Calculated properties

Co hopping between interstitial positions in alpha-Al$_{2}$O$_{3}$ in R-3c (path: the lowest for long-range travel along one line, charge +3) was studied in DFT (r2SCAN) (remark: a change of spin could lower the barrier; the supercell may bias an open shell's anisotropy; a doubtful electronic state; not checked against measurements), where its activation energy for migration under hydrostatic strain, volume change -1.5% equals 3.062 eV, its activation energy for migration under hydrostatic strain, volume change +1.5% equals 2.788 eV, its migration barrier E$_{m}$ (ε$_{biaxial}$ = -2%, (001) plane) equals 3.203 eV, its migration barrier E$_{m}$ (ε$_{biaxial}$ = +2%, (001) plane) equals 2.688 eV, its migration energy at -1% strain under uniaxial stress along [100], most favorable orientation equals 2.961 eV and its migration energy at +1% strain under uniaxial stress along [100], most favorable orientation equals 2.862 eV.
Within DFT (r2SCAN), Ni migration by the interstitial mechanism in CaF2 in Fm-3m (path: the lowest for long-range travel, charge +2) (remark: a rival form or path lies close; the supercell may bias an open shell's anisotropy; not checked against measurements) is found to have an activation energy for migration under hydrostatic strain, volume change -1.5% of 2.333 eV, an activation energy for migration under hydrostatic strain, volume change +1.5% of 2.124 eV, a migration energy at -2% biaxial strain in the (001) plane for the most favorable orientation of 2.321 eV, a migration energy at +2% biaxial strain in the (001) plane for the most favorable orientation of 1.959 eV, a migration energy at -1% strain under uniaxial stress along [110], most favorable orientation of 2.212 eV and a migration energy at +1% strain under uniaxial stress along [110], most favorable orientation of 2.148 eV.